Calculated properties

Crystal; Space group; System; Theory; Remark; Result
L10 PtZn; P4/mmm; r2SCAN structure; LAK; -; "a-axis ρ₀λ figure of merit in the constant-mean-free-path approximation 12.7 ×10⁻¹⁶ Ω m²; ρλ along the c axis at constant λ 8.07 ×10⁻¹⁶ Ω m²; resistivity-mean free path product ρλ in the constant-λ approximation (from the orientationally averaged conductivity) 10.7 ×10⁻¹⁶ Ω m²"
InGaZnO4; P2/m; Rh on Ga's site, with its cations ordered, in its lowest form at each charge; DFT-HSE06; not checked against measurements; "relaxation volume of the defect with charge +2, electron chemical potential at the VBM 8.4 Å³; defect relaxation volume in charge state +2 at EF = E_CBM 15.8 Å³; rate of change of the formation energy with equibiaxial tensile strain in (001), charge +2, Fermi level at the top of the valence band 25 meV/%; strain coefficient of the formation energy for uniaxial stress along [100], tension positive, charge state q = +2, EF = VBM -14 meV/%"
coherently strained Pd on W(100); -; -; r²SCAN+rVV10; -; "epitaxial strain vs. relaxed fcc (100) of the film material (tension > 0) 14.9 %; biaxial misfit strain relative to bcc (100) at equal atomic volume (tensile positive) 2.4 %"
gas-phase dissociation ZnMe(dmae) → Zn(dmae) + CH3; -; dmae: 2-dimethylaminoethoxo; PBE0-D3(BJ)//ωB97X-D3(BJ); not checked against measurements; dissociation energy at 0 K 3.10 eV
I2 adsorbed on the Si-terminated (112) surface of tetragonal WSi2; -; -; RPBE//rev-vdW-DF2; "the same calculation in rev-vdW-DF2 missed its lab check; some starts fell apart, so it may be short-lived"; "chemisorption or physisorption energy (negative if bound) -0.77 eV; formation energy ΔEf with respect to gaseous HI and H2 -0.70 eV"
dissociation of gaseous PdO(OH)⁺ into Pd(OH) and O⁺; -; -; ωB97M-V//ωB97X-D3(BJ); "not checked against measurements; spin-contaminated"; energy change on dissociation at 0 K 6.32 eV
the aqueous cleavage of the Si-N bond of Si(NH2)2(OH)-NHSiH3 (a cluster model of silicon nitride) by HF with H3O⁺; -; 3 further explicit waters, etchant at 1 mol/L, its parts already together, an alternative to the lowest path found, associative path; ωB97M-V/C-PCM//B3LYP-D4; "this method missed its lab check; ωB97M-V's Si-N barriers are far below those from measured etch rates"; Δ‡G at 25 °C (greatest increase from the reactants or any preceding local minimum) 40.5 kJ/mol
wurtzite Al0.67Sc0.33N alloyed with Be at 2.08% of the metal sites and O at 2.08% of the non-metal sites; -; stress-free, one quasi-random Al31Sc16BeN47O cell, single domain; DFT-PBEsol; the same calculation in r2SCAN+rVV10 missed its lab check; "d33 piezoelectric coefficient 30.3 pm/V; d31 piezoelectric coefficient -10.6 pm/V; d15 piezoelectric coefficient -2.4 pm/V; effective d33,f of a film clamped by its substrate, along c 15.33 pm/V"
gaseous MnI2; -; name: manganese diiodide; r²SCAN-D4//ωB97X-D3(BJ); not checked against measurements; "adiabatic IP 9.31 eV; AEA 1.49 eV"
cuprite (Cu2O); -; migration of the Sn interstitial, path: the lowest for long-range travel, charge +2; DFT-r2SCAN; "a rival form or path lies close; not checked against measurements"; "diffusion barrier at -1.5% volume change under isotropic (hydrostatic) strain 0.402 eV; diffusion barrier at +1.5% volume change under isotropic (hydrostatic) strain 0.634 eV; activation energy for migration in the most favorable orientation, (001) biaxial strain of -2% 0.390 eV; activation energy for migration in the most favorable orientation, (001) biaxial strain of +2% 0.419 eV; Em under [110] uniaxial stress at -1% strain (most favourable orientation) 0.505 eV; Em under [110] uniaxial stress at +1% strain (most favourable orientation) 0.480 eV"
3C-SiC; F-43m; B on Si's site next to O on C's site, in its lowest form at each charge; DD-r²SCAN; not checked against measurements; "min eig(Pij), elastic dipole tensor, q = +1, EF − E_VBM = 0 (positive for expansion) -16.4 eV; intermediate principal value of the force dipole tensor (elastic dipole, positive for dilation of the crystal) in the +1 charge state, EF at the valence band top -16.4 eV; highest principal component of the elastic dipole tensor, P_max (charge state +1, Fermi level at the valence band maximum, positive for expansion of the host) 3.4 eV"
rhombohedral Bi2Te3; R-3m; B on Te's site, on the 6c site with 3 Bi + 2 Te neighbours at a mean 3.36 Å; r²SCAN+rVV10 with HSE06 band edges; "a further charge may be stable; a charge may not be stable; this method missed its lab check"; lower limit of the stable charge states -2 e
substitutional W at the Co site 0.9 Å below the Co/Si-terminated CoSi(100) surface; -; -; rev-vdW-DF2; "this method missed its lab check on pure metals; the clean slab may be magnetic"; W-for-Co substitutional energy E_subst (reference states: pure solid W, pure ferromagnetic solid Co) 1.53 eV
HfF4(100) with one added HfF4 unit; -; ligand transfer F* + Si(CH3)4 → CH3* + SiF(CH3)3, which hands CH3 to the added Hf atom (originally bonded to 6 F), 1.52 nm² cell; r²SCAN+rVV10; -; "C-Hf separation at the saddle point (bond formed in the reaction) 2.29 Å; Si-F separation at the saddle point (bond formed in the reaction) 1.97 Å; silicon-carbon distance in the transition-state geometry, for the bond that breaks 2.39 Å; fluorine-hafnium distance in the transition-state geometry, for the bond that breaks 2.02 Å; lower limit of the imaginary vibrational frequency at the transition state 218 cm^-1"
monoclinic Ga2O3; -; migration of the B interstitial, path: the lowest for long-range travel along one line, charge +3; DFT-r2SCAN; "a rival form or path lies close; not checked against measurements"; "pressure derivative of the migration barrier, dE_m/dP 0.7 Å³; ∂Em/∂ε_biax in the (001) plane, tensile strain positive -100 meV/%; strain derivative of the migration barrier for uniaxial stress along [100] (tensile strain positive) -59 meV/%"
gaseous ZnI2; -; name: zinc diiodide; ωB97X-D3(BJ); -; zero-point vibrational energy 0.041 eV